Calculated properties

r2SCAN gives Rb3SbBr6 (Fm-3m) (at 1.5 GPa) a calculated bandgap of 3.12 eV.
HSE06+D3 gives PF3 (Ama2) (+0.75% biaxial strain in the (100) plane) a calculated bandgap of 7.30 eV.
HSE06 gives orthorhombic scandium silver hafnium sulfide ScAgHfS4 (Imma) (with the lattice vectors of ScAgHfSe4) a calculated bandgap of 1.97 eV.
LDA predicts that TaAl5 (R32) has a calculated bandgap of 0.00 eV.
HSE06 gives inverse perovskite Ti3AlN ((111)-plane biaxial strain: +3%, cell clamped out of plane) a calculated bandgap of 0.00 eV.
HSE06 predicts that tetragonal Mg2Cd3S4Se (I-4m2) (with the lattice vectors of Mg2Zn3S4Se) has a calculated bandgap of 3.21 eV.
HSE06 gives monoclinic potassium sulfide K2S5 (C2/m) a calculated bandgap of 2.12 eV.
MS-PBEl gives tetragonal manganese cobalt gallium silicide Mn4Co2GaSi (P-4m2) (+2.4% (001) biaxial strain) (remark: doubtful) a calculated bandgap of 0.00 eV.
HSE06 gives Mo2CoNi2Si4 (P3m1) a calculated bandgap of 0.00 eV.
SCAN predicts that trigonal BaCa2MgSi2O8 (P-3m1) has a calculated bandgap of 5.64 eV.
HSE06+D3(BJ) gives triclinic C7H5NS5 (P-1) (-1% strain applied along the [100] axis) a calculated bandgap of 1.72 eV.
HSE06 predicts that HfTe (P63/mmc) has a calculated bandgap of 0.00 eV.